Computed values

Hg2Zn2SSe2Te (Pmm2) was studied in PBEsol+U, where its energy of mixing from Hg4SSe2Te and Zn4SSe2Te in the Pmm2 structure equals 23.10 meV/atom.